| compound | space group | theory | result |
|---|---|---|---|
| Mg3Ta2NbN6 | C2/m | DFT (r2SCAN) | mean distance from Ta to its 6 nearest neighbours 2.153 Å; mean distance from Nb to its 6 nearest neighbours 2.185 Å |
| Y2TaNbO8 | P2 | hybrid DFT (HSE06) | mean distance from Ta to its 6 nearest neighbours 2.013 Å; mean distance from Nb to its 6 nearest neighbours 2.016 Å |
| BiTaO4 | P2/c | DFT (r2SCAN) | mean distance from Ta to its 6 nearest neighbours 2.008 Å |
| Ta2AsP | Cm | DFT (r2SCAN) | mean distance from Ta to its 6 nearest neighbours 2.574 Å |